Computed values

Hf2 S1 Se4 Te1 Zr1 (Cm, no. 8) by HSE03 -> theoretical energy band gap 0.50 eV
C1 Ge4 Sn1 (11-20) (P3m1, no. 156), 5.8 Å thin film by r2SCAN -> theoretical energy band gap 0.00 eV